First-principles data

Crystal	Symmetry	Method	Remark	Result
WFe₄B₂P	I4/mcm	r²SCAN	-	shear modulus 110 GPa; Young's modulus 279 GPa
ScTiCoPd₅	P4/mmm	r²SCAN	-	density 9.56 g/cm³; energy above competing phases 32 meV/atom; cohesive energy 4.91 eV/atom; states at Fermi level 0.32 per eV per atom
Mn₃MoN₄	P6₃/mmc	r²SCAN	-	density 6.85 g/cm³; energy above competing phases 7 meV/atom; cohesive energy 4.92 eV/atom; states at Fermi level 0.13 per eV per atom
NiUO₄	I4₁md	r2SCAN+U	-	lead of parallel spins over the best other order -3 meV per magnetic atom
Mg2Fe13V8O32	C2/m	r²SCAN	-	energy of formation -2.13 eV/atom
Ti₃CrCo₄Si₄	Pm	r²SCAN	-	net moment 0.00 μB/atom
ZrRu₂O₅	Pmn2₁	r²SCAN	-	energy of formation -1.97 eV/atom
CoAl2	P-3m1	r²SCAN	-	energy of formation -0.27 eV/atom
V₂FeIr	P4/nmm	r²SCAN	the magnetic order is undecided	largest atomic moment 2.83 μB; magnetisation 0.00 T; size of the spin polarisation at Fermi level 0.00 %
Ni₂Be₁₇	R3̄m	r²SCAN	-	net moment 0.00 μB/atom
Ca₂Fe₂TaN₅	C2	HSE	-	theoretical least direct gap 2.44 eV; density 6.23 g/cm³
SiP₂N₄S	P3̄	r2SCAN+rVV10	-	theoretical least direct gap 3.30 eV
ScAlNb₂Te₆	R3̄m	r2SCAN+rVV10	-	net moment 0.00 μB/atom
K2Cu4Co2S5	I4/mmm	r²SCAN	-	bulk modulus 52 GPa
HfTa₂CoB₃	Cmcm	r²SCAN	-	density 13.07 g/cm³; energy above competing phases 110 meV/atom; cohesive energy 7.20 eV/atom; states at Fermi level 0.42 per eV per atom
Ag2ScCl7	P4/mmm	r2SCAN+rVV10	-	net moment 0.00 μB/atom